Crystal & Symmetry & Functional & Formation energy [eV per atom] \\
\hline
V3Ru4Zn & Pmmm, #47 & r2SCAN & -0.33 \\
K2LiMnCl6 & P-3m1, #164 & r²SCAN+U+rVV10 & -1.83 \\
C16H17IO3 & P-1, #2 & r²SCAN+rVV10 & -0.13 \\
Ca5MgZn & P4/mmm, #123 & r2SCAN & -0.04 \\
La2AuGa4Al3 & P-4m2, #115 & r2SCAN & -0.60 \\
VRu3Si & Cmcm, #63 & r2SCAN & -0.45 \\
MgPa2O6 & Pnnm & r2SCAN & -3.59 \\
MgGa4Al & C2/m & r2SCAN & 0.03 \\
BaSrIn2 & P4/mmm, #123 & r2SCAN & -0.54 \\
Ca4In3Al & P4/mmm, #123 & r2SCAN & -0.48 \\
CaCo2B2N & I4/mmm, #139 & r2SCAN & -0.61 \\
MgCuAs & Pnma & r2SCAN & -0.43 \\
K3NiNp2O9 & P3m1 & r²SCAN+U & -2.37 \\
BaSr2F7 & C2/m, #12 & r2SCAN & -3.74 \\
Sr3GdSb3 & Cc, #9 & r²SCAN+rVV10 & -1.30 \\
Na3Ta3WN8 & R-3m & r2SCAN & -0.92 \\